DFT results

crystal; symmetry; case; method; remark; result; measured
TiVO4(001); P2_1/m, No. 11; film 17.9 angstroms in thickness; HISS; -; ionization energy 7.41 eV; -
Cs2MgCdSbAs; I212121; -; TPSS; -; volume 35.2 Å³/atom; -
TiRh2; -; (010) thin film, ca. 12 Å thick, outermost titanium exchanged for manganese; HSE06; -; calculated band gap 0.00 eV; -
Ti4Fe2As3; Amm2, No. 38; -; r²SCAN; -; volume 14.6 Å³/atom; -
U2Ir2Sn(100); P4/mbm, No. 127; film 7.6 angstroms in thickness; BEEF-vdW; doubtful: it includes the strain energy of another functional's geometry; surface energy 1.64 J/m2; -
Ni7Cu2; P-62m; neutral Ni vacancy (12-fold site), 27-atom cell; PBEsol; -; "density of states within about 0.4 eV of the Fermi level 1.509 states/eV per atom; spin polarisation near the Fermi level -56.06 %; net spin moment of the cell 10.78 μB; largest spin moment on one atom 0.704 μB"; -
Ti2Ru3Sb2(11-20); R3m, No. 160; film 10.9 angstroms in thickness; HSE06; -; calculated smallest direct gap 0.404 eV; -
HfZrS; Imm2; -; r²SCAN; -; energy of mixing from Hf2S and Zr2S in the P63/mmc structure 1.539 meV/atom; -
VNi12Ga3; P4/mmm; -; r²SCAN; -; "density of states within about 0.4 eV of the Fermi level 0.643 states/eV per atom; spin polarisation near the Fermi level -31.51 %; largest spin moment on one atom 0.394 μB"; -
ScHfZr2N4; P2/m, No. 10; neutral missing Sc atom (v_{Sc}), 32-site supercell, all Δμ = 0 relative to the elemental phases; PET-OMAD-S (machine-learned potential); -; formation energy 4.23 eV; -
stannite copper zinc germanium sulfide; -; -; LDA; -; "calculated widest gap near the Fermi level 0.438 eV; calculated gap between filled and empty levels 0.438 eV"; band gap 2.25 eV (stannite, 300 K, direct)
barium chromate(V) (Ba3Cr2O8); R-3m, No. 166; -; PBEsol; -; "density of states within about 0.4 eV of the Fermi level 0.398 states/eV per atom; spin polarisation near the Fermi level 97.96 %; largest spin moment on one atom 0.756 μB"; -